First-principles data

With r²SCAN, we obtain for BaSr(BH4)3Cl (Cmcm, no. 63) a magnetization M of 0.00 μB per atom. With r²SCAN, we obtain for Ca4Cu5O10 (C2/m) a density of 4.54 g/cm^3, a formation energy ΔE_cp relative to the most competing phases of 16 meV/atom, a cohesion energy of 4.76 eV per atom and a DOS(E_F) of 0.07 per eV per atom.